Computed values

Compound; Space group; System; Functional; Calculated band gap [eV]
AgTi; P-6m2, hexagonal; 3:3 superlattice; DFT (LDA); 0.00